DFT results

Task: estimate the DFT-r2SCAN result for ordered GaAs$_{0.75}$Sb$_{0.25}$ (R3m, no. 160) (in the In$_{4}$As$_{3}$Sb lattice).
Answer: density of states within about 0.2 eV of the Fermi energy 0.039 states/eV per atom

Q: What does DFT-r2SCAN give for Mn$_{6}$FeGaO$_{2}$ (Fm$\bar{3}$m, no. 225)?
A: The magnetization M is 2.39 μB per atom.

Task: estimate the optPBE-vdW result for Zr2VS4Se2 (P3m1) (at 2 GPa).
Answer: density of states within about 0.2 eV of the Fermi energy 0.373 states/eV per atom, spin polarization near the Fermi level -20.32 % and maximum atom-resolved spin moment 0.946 Bohr magnetons

Q: What does MACE-MPA-0 (machine-learned potential) give for TaO2 (I41/a) (+1.5% shear strain between [110] and [001])?
A: The energy difference ΔE with respect to the unstrained lattice is 0.748 meV atom⁻¹ and the τ is 1.329 GPa.